DFT results

HSE06+D3(BJ) run on NbV₂S₆ [Cm] (remark: doubtful) finished: theoretical E_gap = 0.23 eV